Calculated properties

DFT-PBEsol gives bcc Mo symmetric tilt Σ9 (114)/[1-10] GB with Se solute (A = 0.84 nm² per solute) (remark: the same calculation in r2SCAN missed its lab check) a ΔE_seg for the most stable segregation site, bulk Mo substitutional reference (negative = attractive) of -1.64 eV.
HISS predicts that the Ge_Si–Pt_Si complex in elemental silicon (overall spin moment 0 μB when the defect charge is +2, 1 μB when it is +1) (remark: the pair isn't bound at some charges) has a total mass-weighted distortion ΔQ (+2/+1) of 2.37 amu^½ Å and a maximum ionic displacement between the +2 and +1 charge states of 0.12 Å.
PBEsol on r2SCAN geometries predicts that substitutional Zn on the Ru site in amorphous Ru50Zr50 (arithmetic mean over sites) (remark: not checked against measurements; a learned potential made the glass) has a site-substitution energy against elemental bulk Zn and Ru of -0.05 eV.
ωB97M-V//r2SCAN+rVV10 predicts that the ligand transfer F* + SiBr4 → Br* + SiFBr3, which hands Br to a top Mg atom (originally bonded to 5 F) on MgF2(110) (1.58 nm² cell) (remark: r2SCAN+rVV10 missed its lab check on barriers; a more strongly bound state lies off this path) has an effective barrier including desorption, defined as the largest rise from any state to a later state of 0.66 eV.
RPBE on r2SCAN geometries predicts that Be_i diffusion in trigonal divanadium nitride (P-31m) (remark: not checked against measurements) has a barrier to migration parallel to the (001) plane of 1.72 eV, an Em (3D) of 2.08 eV and a transition-state solution energy of Be, highest saddle, vs. elemental bulk Be of 4.24 eV.
DFT-PBEsol gives the band of the Mo-Cl stretch of Cl bonded to Mo (one mode per cell) at the reacting site after the step O-MoCl3(OH)* + H2O → O-MoCl2(OH)2* + HCl (earlier: MoCl5 binds at O-H and loses Cl as HCl, then H2O replaces the grafted group's Cl with OH, releasing HCl) on SiO2(101) (α-cristobalite, 4.9 single silanols/nm²) (A_cell = 1.6 nm²) (remark: such values missed their lab check in r2SCAN+rVV10; the product may have lower forms) a vibrational frequency in the harmonic approximation of 407 cm⁻¹.
HSE06 on r2SCAN geometries predicts that an In atom (bonded to 6 O; 3.78 Å from the defect) at interstitial H (charge -1; as H on metal; nearest metals Zn at 1.9 Å, In at 1.9 Å, Zn at 1.9 Å, Zn at 3.2 Å and Zn at 3.2 Å) in amorphous InZnO_x (In/Zn = 1/2) (remark: such values missed their lab check, which had only other elements; a learned potential made the glass; usually not the lowest form at this charge; includes a lasting rearrangement of the glass) has a ¹¹⁵In nuclear quadrupole coupling constant (C_Q) of -166 MHz.
HSE06 on r2SCAN geometries gives a Ga atom (with a share of the trapped electrons; neighbours O at 1.86, 1.88 and 1.90 Å; nearest metal Zn at 2.45 Å; 1.64 Å from the defect) at an O vacancy (charge 0; the missing O was bonded to 1 Ga and 3 Zn; nearest metals Zn at 1.5 Å, Ga at 1.6 Å, Zn at 2.0 Å, Zn at 2.7 Å and Zn at 3.5 Å) in a-In–Ga–Zn–O with cation ratio In:Ga:Zn = 1:3:6 (remark: such values missed their lab check; a learned potential made the glass) a ⁷¹Ga C_Q of 15.0 MHz and an EFG asymmetry parameter η of 0.34.
HSE06-D3(BJ)//r2SCAN+rVV10 with a CCSD(T) cluster correction gives the etch step (*Ge)GeH2Cl + H2O(g) → *GeH + GeH2Cl(OH)(g) (H2O breaking the last Ge-Ge back bond) on H/Ge(111) at a coverage of one H on every top-layer Ge atom (1.25 nm² slab model) (remark: r2SCAN+rVV10 missed its lab check on barriers) an activation barrier relative to the adsorbed reactants of 1.85 eV, a ΔETS vs. isolated reactants of 1.65 eV and a ΔE‡_rev (adsorbed products → TS) of 1.40 eV.
r2SCAN+rVV10 predicts that the band of the less bonded S-H stretch of hydrogen-bonded SH2 bonded to Zn (one mode per cell) on ZB ZnS(110) at a coverage of 1 H2S per top-layer Zn (2/3 as H2S*, 1/3 as SH* + H*) (A_cell = 1.2 nm²) has an average bond length for the stretching mode of 1.363 Å, a k∥ (Cartesian, interatomic, along the bond) of 21.0 eV/Å² and a length of the H···S hydrogen bond of 2.53 Å.
PBEsol on rescaled r2SCAN geometries gives one additional Ar atom incorporated in an amorphous Ti37Al27C36 matrix (not ZPE-corrected, mean across cells) (remark: not checked against measurements; a site's energy may be too low, if the glass itself settled; a most stable site has a host atom moved to another place, and a lower one may have been missed; the glass itself settled at a site, which makes this unsure; a learned potential made the glass) an E_sol per atom at the most stable site, Ar gas reference of 3.49 eV.
r2SCAN+rVV10 predicts that the reaction CoCp(CO)2 → Co(C5H5)(CO)* + CO (neutral ligand's displacement) on hydroxyl-terminated α-Al2O3(0001), 15.3 bridging OH per nm² (lateral cell area of 1.37 nm²) has a new Co-O bond length in the product of 2.04 Å.
LDA on PBEsol geometries gives site-exchange disorder in cubic ScAl (Pm-3m) (chemical long-range order 0.00 (1 ordered, 0 random), spin-polarized from a ferromagnetic start) (remark: the lattice partly rebuilt itself on relaxing; a cell changed shape, which a film might not allow; relaxed without spin) a density of states at the Fermi level of 0.92 states/(eV atom) and an energy per atom relative to the perfect crystal of 0.214 eV/atom.
PBE0-D3(BJ)/SMD//B3LYP-D4 gives Si–N bond cleavage by aqueous OH⁻ in the silicon nitride cluster model Si(NH2)3-NH2 (1 M etchant, 2 more waters treated explicitly, associative channel) (remark: this method missed its lab check; in ωB97M-V/SMD it lies below a neighboring minimum, so is no barrier from that side) a G(TS2) − G(separated reactants) for H transfer at 25 °C of 37.9 kJ/mol.
hybrid DFT (HSE06) gives a Si dangling bond with mixed back-bonding (two O, one Si) near SiO2-covered Si(001), model 2 (0.9 Å into the amorphous SiO2 from interface 1, total charge +1, reaction: Si-H → H in one of that atom's back bonds) (remark: one path at one site in one model; the bonds that change differ from those named; more than one step, with one saddle converged; this method missed its lab check) a transition-state energy relative to the neutral passivated site and a hole at the Si valence-band maximum of 2.47 eV.
optB88-vdW on rev-vdW-DF2 geometries predicts that an ordered monolayer of the carboxylic acid C12H25NO2 (R-COOH → RCOO* + ½ H2, R = 11-aminoundecyl) on clean TiN(100) surface (3.74 × 10¹⁴ molecules/cm², 1 per cell) (remark: not checked against measurements) has a monolayer formation energy per molecule from the uncoated substrate and the vapor (negative values favorable) of -3.80 eV.
HISS predicts that interstitial H in the HfO2/Si(001) interface region (0.1 Å into the amorphous HfO2 from interface 2, the lower (001) face of Si against HfO2, bonded to 1 O at charge +1, bonded to 1 H at charge -1) (remark: one site in one model; its rebonding leaves an atom further out short of a bond; the defect moves or rebonds away from this site; its depth differs with its charge; the same calculation in HSE06 missed its lab check) has a U_eff (q = 0) of -0.91 eV.
DD-PBE0 on HSE06 geometries gives C on O's site next to La on Hf's site in monoclinic HfO2 (P21/c) (charge 0, spin 1/2, on the O site with 4 Hf at a mean 2.20 Å, about C1 symmetry, nucleus: O with 1 C at 1.40 Å and 3 Hf at 2.21 to 2.38 Å, 1.4 Å from the atom with the most spin) an a_iso(¹⁷O) of -21.1 MHz, an A_dip(¹⁷O) (A∥ = A_iso + 2A_dip) of -32.6 MHz, an oxygen-17 quadrupole coupling constant (QCC) of -7.13 MHz and a net spin within the atom's Voronoi cell of 0.183 electrons.
ωB97X-D3(BJ) predicts that the reaction of Zr(N(CH3)2)4 with Al(CH3)3 in the gas phase to give Zr(N(CH3)2)3(CH3) and Al(N(CH3)2)(CH3)2 has a new Zr–C bond length in the first product of 2.26 Å, a BO_Mayer(Zr–C) of the new bond in product 1 of 1.03, a Hirshfeld atomic charge of zirconium in product 1 of 0.65 e, a d(Al–N) of the new bond in the second product of 1.78 Å, a Mayer bond order of the new Al-N bond in the second product of 1.14 and a Hirshfeld charge of the aluminum atom in the second product of 0.57 e.
optB88-vdW//rev-vdW-DF2 gives bond scission Si3H8* → SiH3SiH2SiH2* + H* on Ru/Si-terminated CsCl-structure RuSi(110) bearing 3.1 coadsorbed PF3 per nm² (lateral cell area: 0.97 nm²) (remark: not checked against measurements; an adsorbate has partly split; it may split as it lands) a reaction energy relative to isolated adsorbed species, without coadsorbate interactions of -0.07 eV.
hybrid DFT (HSE06) gives the point defect Cd_Ti in tetragonal strontium titanium trioxide (charge -1, spin 1/2, about C1 symmetry, nucleus: O with 1 Ti at 1.91 Å, 1 Cd at 2.22 Å and 2 Sr at 2.45 to 2.51 Å, 2.24 Å from the atom with the most spin) (remark: this charge is never the stable one; some of the distortion may be the host's own) a net p-electron spin within the atom's projector augmented-wave sphere of 0.365 electrons.
rev-vdW-DF2 gives the elementary step CH2CO* + * → CH2C* + O* on Rh(100) (remark: this method missed its lab check) an activation energy from the adsorbed reactant of 1.19 eV and a saddle-point energy with respect to the gaseous reactant of -1.08 eV.
LAK on r2SCAN geometries predicts that a Ga atom (bonded to 5 O; 3.13 Å from the defect) at an O vacancy holding one H (charge +1; as H on metal; the missing O was bonded to 1 In, 1 Ga and 1 Zn; nearest metals Ga at 1.8 Å, Zn at 1.9 Å, In at 2.3 Å, Ga at 3.2 Å and Ga at 3.5 Å) in a-In–Ga–Zn–O with cation ratio In:Ga:Zn = 3:2:1 (remark: such values missed their lab check; a learned potential made the glass) has a ⁷¹Ga C_Q of -23.4 MHz.
r2SCAN+rVV10 gives the band of the antisymmetric Si-N stretch of NH bonded to two Si (the lower in wavenumber of 2 such; one mode per cell) at the reacting site after the step N-H* + Si(nPr)Cl3 → N-Si(nPr)Cl2* + HCl on (0001)-oriented β-Si3N4 with 6.0 NH2 and 6.0 NH surface species per nm² (A_cell = 1.5 nm²) (remark: such values missed their lab check in r2SCAN+rVV10; the product may have lower forms; less sure, as it couples to atoms that were held) a vibrational frequency in the harmonic approximation of 936 cm⁻¹.
r2SCAN on HSE06 geometries gives the point defect Pt_Si in 3C-carborundum (F-43m) (3C polytype, charge 0, spin 1, about Cs symmetry, nucleus: C with 3 Si at 1.84 to 1.88 Å and 1 Pt at 2.04 Å, 2.04 Å from the atom with the most spin, mean of 2 alike) (remark: the ground state is unsure) a net spin within the atom's Voronoi cell of 0.190 electrons.
r2SCAN+rVV10 predicts that the reaction GaCl3(g) + H* → GaCl2* + HCl(g) (exchange with a surface group; the molecule's Cl atom bonds to the surface group's H atom, and the rest of the molecule stays on the surface) at a surface P atom on InP(001)-2×2:H (one hydrogen bonded to each dimer, in-plane cell area 1.39 nm²) (remark: not checked against measurements) has an E_ads before reaction (negative = bound) of -1.90 eV, an overall reaction energy, from separated reactants to separated products of 0.30 eV, a reaction energy from separated reactants to adsorbed products, before desorption of -0.08 eV and an E_des of the gaseous product of 0.38 eV.
DFT (LDA) predicts that a heterobilayer of ZrSSe over GaSe, AbbA CbA stacked, with the ZrSSe layer's S, Zr and Se planes in that order going up (sites labeled bottom to top, uppercase for anions and lowercase for cations, strained to the same lattice parameter) (remark: not checked against measurements) has an E − E(AbbA BaC) of -22.74 meV per unit cell, a van der Waals gap (distance between facing atomic planes) of 2.886 Å, an electrostatic potential offset between vacuum plateaus (top minus bottom) of -139.9 mV, an ω_shear (rigid layers) of 17.6 cm⁻¹ and an ω_LBM (rigid layers) of 32.9 cm⁻¹.
DFT (r2SCAN) gives the complex formed by two interstitial nitrogen atoms in cubic cobalt metal (Fm-3m) (separated by 3.66 Å, 1 host atom adjacent to both, 6 Co around each N, 108-site supercell) a magnetic moment on the N atom of 0.00 μ_B.
DD-PBE0 on HSE06 geometries gives the B_Al–Ca_Al complex in aluminium nitride (spin-1/2 center with charge 0, near-Cs symmetry) a spin population summed over all Al atoms of 0.01 electrons, a spin population summed over all B atoms of 0.00 electrons, a spin population summed over all Ca atoms of 0.00 electrons and a spin population summed over all N atoms of 0.99 electrons.
PBEsol on HSE06 geometries gives Rh on Ga's site in beta-Ga2O3 (C2/m) (charge +1, spin 1/2, on the Ga site with 6 O at a mean 2.00 Å, about Cs symmetry, nucleus: Ga with 6 O at 1.92 to 2.10 Å, 3.08 Å from the atom with the most spin, mean of 2 alike) (remark: the isotropic part lacks core polarization) an isotropic hf interaction constant a of ⁶⁹Ga of -11.2 MHz and a ⁶⁹Ga anisotropic hyperfine parameter b (A∥ = a + 2b) of 0.40 MHz.
DD-PBE0 on HSE06 geometries gives the point defect Co_i in zincblende SiGe (an ordered alloy, charge +1, spin 1, about Td symmetry, nucleus: Ge with 4 Si at 2.40 Å, 4.86 Å from the atom with the most spin, mean of 4 alike) a net spin within the atom's Voronoi cell of -0.002 electrons.
DFT (r2SCAN) predicts that cubic burnt lime (Fm-3m) (shear plane (111), shear direction [11-2], remaining stresses zero) has a G (small strain) of 83 GPa.